Computed values

According to LAK on r²SCAN geometries, an O atom (bonded to 1 In, 2 Ga and 1 Zn; 3.49 Å from the defect) at interstitial H (charge -1; as H on metal; nearest metals Ga at 1.6 Å, Ga at 1.8 Å, Ga at 2.8 Å, In at 3.0 Å and Ga at 3.2 Å) in amorphous oxide with a metal composition of In:Ga:Zn = 1:2:1 (remark: such values missed their lab check; a learned potential made the glass; usually not the lowest form at this charge) has a ¹⁷O NMR quadrupolar coupling parameter C_Q of -2.16 MHz. According to harmonic transition-state theory on RPBE//rev-vdW-DF2, the reaction SiH3Cl* → SiH3* + Cl* on Si-terminated CoSi2(111) precovered with 1.8 PF3 per nm² (1.12 nm² cell) has a log10 of the reverse rate constant in s⁻¹ at 300 °C, per site at unit coverages of 1.2 and a log10(sr) at 300 °C, with sr the reactive sticking coefficient without blocking by the layer of -12.9. According to r²SCAN, interstitial Si near the interface of Si4O5N2 on Si(001) (0.3 Å into amorphous Si4O5N2 from interface 1, bonded to 1 N + 3 Si at charge +2 and to 1 O + 2 Si at charge -2) (remark: one site in one model; shallow levels aren't counted) has a stable charge state throughout the Si band gap of 0.00 e. According to r²SCAN, a H–Hf defect pair (H_i–Hf_La) in hexagonal lanthana (defect charge +2, O site with CN = 4, host d(O–La) = 2.37–2.45 Å) (remark: such values missed their lab check) has an initial-state shift in O 1s core-electron binding energy (ΔCEBE) from its perfect-crystal value, for a single atom 3.5 Å from the defect center of 0.30 eV and an initial-state shift in O 1s core-electron binding energy (ΔCEBE) from its perfect-crystal value, for a single atom 3.8 Å from the defect center of 0.29 eV. According to one-shot HSE06 on r²SCAN+rVV10 orbitals and geometries, polar o-HfO2 (100) (bulk Pmn2_1, free-standing slab, 8 cation layers) (planes indexed using lattice constants 3.4, 5.1, 3.8 Å, after adsorption of 3 H2O on each face of the 39 Å² cell) (remark: not checked against measurements; sensitive to the arrangement of H) has a shift in bulk-based ionization potential from the bare-slab value (averaged over both surfaces) of 0.23 eV. At the RPBE//r²SCAN+rVV10 level, the etch step (*Si)(*SiH)2Si(CH3) + HF(g) → (*Si)(*SiH)SiF(CH3) + *SiH2 (HF breaking the Si-Si chain bond) on Si(110) with a monolayer of H (one on each outermost Si atom) (periodic slab with a lateral area of 1.25 nm²) (remark: not checked against measurements) shows an adsorption energy of the pre-reaction complex (negative if exothermic) of -0.02 eV, a ΔE (separated reactants → product) of 0.80 eV and a reaction energy at the most favourable site found (product relative to separated reactants) of 0.72 eV. At the ωB97X-D3(BJ) level, the transition state of the gas-phase ligand exchange Ir(hfac)(CO)2 + AlCl3 → IrCl(CO)2 + Al(hfac)Cl2 (singlet path, step 2 of 2; hfac: hexafluoroacetylacetonate) shows a modulus of the imaginary frequency ω‡ of 102 cm^-1, an Ir–Cl distance for the extra bond between the two reactants of 2.84 Å, an Ir-Cl Mayer bond order (extra bond between the reactants) of 0.17 and an overall charge on the first reactant's atoms by Hirshfeld (stockholder) partitioning of 0.13 e. At the r²SCAN level, an O atom (bonded to 1 In and 2 Ga; 3.71 Å from the defect) at an O vacancy (charge +2; the missing O was bonded to 1 In and 2 Ga; nearest metals Ga at 2.0 Å, Ga at 2.1 Å, In at 2.2 Å, Ga at 3.3 Å and Ga at 3.5 Å) in a-InGaO (In:Ga = 1:2) (remark: not checked against measurements; a learned potential made the glass; without the cell's charged background, about 0.2 eV higher per unit of positive charge; with the core hole its sign may differ) shows an initial-state ΔBE(O 1s) vs. the O mean in the defect-free film of 0.10 eV and a defect-induced initial-state shift in the O 1s binding energy of the same atom of 0.42 eV.